compound; system; functional; remark; result
amorphous SiO2 with 4.1 OH/nm²; "band of the bend of OH bonded to Si (the highest in wavenumber of 4 such; one mode per cell) at the reacting site before the step O-H* + SiMe2(NMe2)2 → O-SiMe(NMe2)2* + CH4, simulation cell of 1.5 nm²"; PBEsol; "not checked against measurements; one small patch, and a learned potential made the glass; rough, from few k-points"; total in-plane IR intensity per cell (both components added) 200 km/mol
otherwise H-covered Si(001)-2×1; band of the symmetric Si-H stretch of SiH3 bonded to Si (2 modes per cell) at the reacting site after the step Si2H6(g) → SiH3* + SiH3* (at the two atoms of one dimer (bare Si and bare Si)), 2.4 nm² cell; r²SCAN+rVV10; "not checked against measurements; this method's intensities are noisy on Si and Ge, and weak ones by twofold or more; the product may have lower forms"; infrared band strength per cell for out-of-plane polarisation 39 km/mol